Computed values

At the r2SCAN+rVV10 level, monoclinic Al2CdI8 in C2/m shows a formation energy of -0.73 eV per atom. According to r²SCAN, orthorhombic ZnZr2Si in Amm2 has a formation energy of -0.68 eV per atom. At the r²SCAN level, monoclinic CaAgSe2O6 in C2/c shows a formation energy of -1.27 eV per atom. According to r2SCAN+rVV10, Tl3Mn2NpSe6 in C2/m has a formation energy of -0.90 eV per atom. According to r2SCAN+rVV10, trigonal AgLuTe2 in P-3m1 has a formation energy of -0.99 eV per atom. According to r2SCAN+U, ScVO3 in R-3 has a formation energy of -3.19 eV per atom. According to r2SCAN+rVV10, orthorhombic Sr4AsNTe in Cmcm has a formation energy of -1.38 eV per atom. At the r²SCAN level, orthorhombic CoYSi in Pnma shows a formation energy of -0.66 eV per atom. According to r2SCAN+rVV10, monoclinic USc2Rb3Te6 in C2/m has a formation energy of -1.39 eV per atom. According to r2SCAN+U, tetragonal CoK2RbO4 in I-42m has a formation energy of -1.30 eV per atom. At the r2SCAN+rVV10 level, triclinic C13H15ClO7 in P1 shows a formation energy of -0.46 eV per atom. According to r2SCAN+rVV10, trigonal SbTeAt in P3m1 has a formation energy of -0.20 eV per atom. At the r2SCAN+rVV10 level, hexagonal Bi3CuGd5 in P6_3/mcm shows a formation energy of -0.84 eV per atom. At the r2SCAN+rVV10 level, orthorhombic C6H4ClN3 in Fdd2 shows a formation energy of 0.16 eV per atom. According to r2SCAN+rVV10, triclinic C13H12N2O3 in P-1 has a formation energy of -0.20 eV per atom. At the r²SCAN level, NiSnTe in Pca21 shows a formation energy of -0.21 eV per atom. At the r²SCAN level, triclinic Al3Ga2Ag2 in P-1 shows a formation energy of 0.08 eV per atom. According to r2SCAN+rVV10, orthorhombic C10H8N2S2 in C222_1 has a formation energy of 0.05 eV per atom. According to r²SCAN, rhombohedral Ni3Mg2As in R-3m has a formation energy of -0.37 eV per atom. At the r2SCAN+rVV10 level, CoCd4Po5 in I-4 shows a formation energy of -0.16 eV per atom. According to r²SCAN, monoclinic Sc3AsSe in P2_1/m has a formation energy of -1.34 eV per atom. At the r2SCAN+rVV10 level, monoclinic SnBr4·5H2O in C2/c shows a formation energy of -1.02 eV per atom. According to r²SCAN, triclinic Tl3B3S10 in P-1 has a formation energy of -0.43 eV per atom. At the r²SCAN level, Zr2Co2Sn in Cmmm shows a formation energy of -0.37 eV per atom. At the r2SCAN+rVV10 level, Cs2NdTbTe4 in P-3m1 shows a formation energy of -1.68 eV per atom. At the r2SCAN+U level, trigonal NiMgPbF6 in P-31c shows a formation energy of -2.89 eV per atom. According to r²SCAN, rhombohedral ZnMn2N in R3m has a formation energy of -0.36 eV per atom. At the r2SCAN+rVV10 level, K4HCl3 in Cmmm shows a formation energy of -1.78 eV per atom. According to r²SCAN, tetragonal Pd14Ag2Te9 in I4/m has a formation energy of -0.33 eV per atom. At the r²SCAN level, PmRhTe in F-43m shows a formation energy of -1.25 eV per atom. According to r2SCAN+U, tetragonal Mn2Ca3Si3O12 in I4_1/a has a formation energy of -3.03 eV per atom. According to r2SCAN+rVV10, monoclinic C4H7BrINS2 in Cc has a formation energy of -0.12 eV per atom.